First-principles data

Formula  Symmetry  Case  Functional  Remark  Result
orthorhombic TiSi2 (titanium disilicide)  No. 70  gallium substitutional on titanium (GaTi), a < b < c  LAK + defect scattering theory  not checked against measurements  average residual resistivity per at.% over crystal directions, dilute limit 32.0 μΩ cm per at.%
4H-carborundum  -  gadolinium substitutional on carbon (GdC), at the 2a Wyckoff position with 4 Si nearest neighbours, average distance 1.89 Å  r²SCAN with HSE06 band edges  the host's gap may be too narrow; this method missed its lab check; 4f levels left out  transition level ε(+/2+) measured from the VBM 2.07 eV; transition level ε(+/2+) measured down from the CBM 1.07 eV
titanium-doped Hf0.5Zr0.5O2 in the polar Pca2_1 phase, Ti on 6.25% of cation sites  -  no applied stress, one quasirandom Hf15Zr15Ti2O64 supercell, single-domain homogeneous reversal by way of the T phase (P4_2/nmc)  r²SCAN+rVV10  -  volume per cation at the transition state 33.45 Å³; calculated bandgap (at the transition state) 3.60 eV
gas-phase reaction Rh(MeCp)(C2H4)2 → Rh(C2H4)2 + MeCp  -  -  a collision-limit estimate on r²SCAN-D4//PBE0-D3(BJ)  not checked against measurements  upper limit of log10 k∞ (k∞ in s⁻¹) at 200 °C -15.6; upper limit of log10 k∞ (k∞ in s⁻¹) at 300 °C -9.3; upper limit of log10 k∞ (k∞ in s⁻¹) at 400 °C -4.9